Crystal & Space group & Case & Functional & Remark & Formation energy [eV] \\
\hline
Tl$_{2}$SnO$_{3}$ & Pnma & neutral thallium-site vacancy (V$_{\mathrm{Tl}}$) (4-fold site), 48-atom cell, from the pure elements & PET-OMat-S (machine-learned potential) & - & 1.02 \\
PdGeTe & P2$_{1}$3 & neutral germanium-on-palladium antisite defect (Ge$_{\mathrm{Pd}}$), 24-atom cell, from the pure elements & r2SCAN+SOC & doubtful: it includes the strain energy of another functional's geometry & 1.42 \\